orthorhombic In₅N₂PAs₂(100) (Imm2, orthorhombic), 3.9 Å film by r2SCAN meta-GGA -> mean NN distance 2.263 Å, slab thickness d between the centres of the outermost atoms 3.675 Å, minimum atomic pair distance r_min 2.069 Å
CaPtSn (P-62m), (10-10) surface, 19.1 Å film by r2SCAN meta-GGA -> mean NN distance 2.843 Å, slab thickness d between the centres of the outermost atoms 17.82 Å, minimum atomic pair distance r_min 2.681 Å
MgScPt (Pnma), (001) surface, 12.4 Å film by r2SCAN meta-GGA -> mean NN distance 2.665 Å, slab thickness d between the centres of the outermost atoms 10.80 Å, minimum atomic pair distance r_min 2.595 Å
monoclinic PtAg₂(100) (P2/m, monoclinic), 20.8 Å film by r2SCAN meta-GGA -> mean NN distance 2.790 Å, slab thickness d between the centres of the outermost atoms 19.00 Å, minimum atomic pair distance r_min 2.707 Å
ZrTaC, (110) film, about 9 Å thick (on the ordered crystal's own axes), with B for the outermost C by DFT (PBEsol) -> mean NN distance 2.176 Å, thickness between the outermost atoms 8.156 Å, separation between a replacement atom and the closest atom in the rest of the thin film 2.175 Å
monoclinic Ca₂AlF₈(100) (C2/m, monoclinic), 8.8 Å film by r2SCAN meta-GGA -> mean NN distance 1.951 Å, slab thickness d between the centres of the outermost atoms 6.745 Å, minimum atomic pair distance r_min 1.773 Å
orthorhombic Mg₅TiIr₆(001) (Immm, orthorhombic), 13.0 Å film by r2SCAN meta-GGA -> mean NN distance 2.619 Å, slab thickness d between the centres of the outermost atoms 11.40 Å, minimum atomic pair distance r_min 2.512 Å
MgLaZn2In (I-4m2), (100) surface, 4.4 Å film by r2SCAN meta-GGA -> mean NN distance 2.682 Å, slab thickness d between the centres of the outermost atoms 2.862 Å, minimum atomic pair distance r_min 2.477 Å
CsC2N5 (C2/c), (001) surface, 9.0 Å film by r2SCAN meta-GGA -> mean NN distance 1.527 Å, slab thickness d between the centres of the outermost atoms 6.380 Å, minimum atomic pair distance r_min 1.156 Å
Ba₃SnCl₂, (010) thin film, about 10 Å thick (on the ordered crystal's own axes), with Pb for the outermost Ba by DFT (PBEsol) -> mean NN distance 3.002 Å, thickness between the outermost atoms 7.519 Å, separation between a replacement atom and the closest atom in the rest of the thin film 2.870 Å
YHfN2 (R-3m), (11-20) surface, 4.9 Å film by r2SCAN meta-GGA -> mean NN distance 2.237 Å, slab thickness d between the centres of the outermost atoms 3.486 Å, minimum atomic pair distance r_min 2.164 Å
rhombohedral AISe(112̄0) (R3m, rhombohedral), 6.5 Å film by r2SCAN meta-GGA -> mean NN distance 2.546 Å, slab thickness d between the centres of the outermost atoms 5.098 Å, minimum atomic pair distance r_min 2.485 Å